Computed values

Calculations on a neutral Al atom on Ga's site in H-covered 2×2 GaP(001) surface (one H adsorbed on each dimer, 1.18 nm² slab cell) with HSE06-D3(BJ)//r2SCAN+rVV10 (remark: r2SCAN+rVV10 missed its lab check) yield a segregation energy from the tenth atomic layer to the second atomic layer (negative if favourable) of 0.03 eV, a segregation energy from the tenth atomic layer to the fourth atomic layer (negative if favourable) of -0.01 eV, a segregation energy from the tenth atomic layer to the sixth atomic layer (negative if favourable) of 0.00 eV and a segregation energy from the tenth atomic layer to the eighth atomic layer (negative if favourable) of 0.00 eV.
Calculations on a neutral Zn atom on In's site in H-covered 2×2 InP(001) surface (one H adsorbed on each dimer, 1.39 nm² slab cell) with r2SCAN+rVV10 (remark: this method missed its lab check; a carrier lies partly on the slab's underside) yield a segregation energy from the tenth atomic layer to the second atomic layer (negative if favourable) of -0.11 eV, a segregation energy from the tenth atomic layer to the fourth atomic layer (negative if favourable) of -0.17 eV, a segregation energy from the tenth atomic layer to the sixth atomic layer (negative if favourable) of -0.04 eV and a segregation energy from the tenth atomic layer to the eighth atomic layer (negative if favourable) of -0.03 eV.